Simulation summary

## isolated slab with 8 metal-atom layers built from bulk P21/c Hf₀.₅Zr₀.₅O₂ in the (-101) orientation, Hf and Zr in alternate planes, with 3 NH3 taken up on each face per 35 Å² cell
r²SCAN+rVV10 results
remark: the same calculation in HSE06 missed its lab check; some molecules are loosely bound and turn easily; sensitive to the arrangement of H; the k-mesh can miss a band edge
average bulk-referenced IP of the two surfaces: 4.86 eV

## unsupported (110) nanosheet comprising 8 cationic layers of c-HfO₂ (Fm-3m), bare
r²SCAN+rVV10 results
remark: not checked against measurements; the film left that phase as it relaxed, and what it became depends on the search; the k-mesh can miss a band edge
average ionization potential of the two surfaces: 5.55 eV
Eea averaged over the two sides: 1.59 eV
theoretical energy gap (counting any surface states): 3.97 eV